Simulation summary

A Sn_{Ru} center in RuBiF6 (space group R-3, rhombohedral) (substitution level 1/4) was studied in SevenNet-l3i5+D3(BJ) (machine-learned potential), where its substitution energy equals -3.3 eV.
Within MACE-MPA-0 (machine-learned potential), Mg substituting for Li in LiO8 (space group P-1) (1 in 4) (remark: doubtful: it includes the strain energy of another functional's geometry) is found to have a substitution energy of -0.9 eV.
A La_{Sc} center (site 2 of 2) in Sc2S3 (space group Fddd, orthorhombic) (substitution level 1/16) was studied in LDA (remark: doubtful: it includes the strain energy of another functional's geometry), where its substitution energy equals 0.4 eV.
Within HSE, Pt substituting for Rh in Zr4RhCu3 (space group R-3m) (1 in 4) is found to have a substitution energy of -0.4 eV.
Within MACE-MPA-0 (machine-learned potential), a Co_{Rh} center (next to 2 Rh and 6 Sn) in Sn4Rh3 (space group R-3m, rhombohedral) (substitution level 1/12) is found to have a substitution energy of 1.0 eV.
Within revTPSS, a Cl_{S} center (3-fold site) in Cr6LaS8 (space group R-3, rhombohedral) (substitution level 1/16) (remark: doubtful: it includes the strain energy of another functional's geometry) is found to have a substitution energy of 0.0 eV.
A Sn_{Al} center (site 2 of 7) in Al4W (space group Cm, monoclinic) (substitution level 1/24) was studied in r2SCAN+SOC (remark: doubtful: it includes the strain energy of another functional's geometry), where its substitution energy equals 0.9 eV.
Pb substituting for Ga (next to 3 As and 1 P) in InGa3PAs3 (space group Pmm2) (1 in 12) was studied in r²SCAN, where its substitution energy equals 1.9 eV.